Calculated properties

crystal	space group	functional	absorption of a small sphere in water (400 to 700 nm) [μm²/μm³]	absorption of a small sphere in water (700 to 1350 nm) [μm²/μm³]
Heusler Pd2HfIn	-	r2SCAN	20	6.2
La4ZnGaO	No. 63	r2SCAN	20	5.0
Co4PdPt5	No. 123	r2SCAN	12	3.4
ordered AuIn1.5Al0.5	No. 115	r2SCAN	10	5.3